DFT results

LiAg2Ga(1 1 0) surface (Fm-3m, no. 225), 4.4 Å thick film by PET-MAD-S 1.6 (machine-learned potential) => γ_surf 0.75 J/m^2
SrPtIn2(0 0 1) surface (Cmcm, no. 63), 4.0 Å thick film by PET-OMat-S (machine-learned potential) => γ_surf 0.78 J/m^2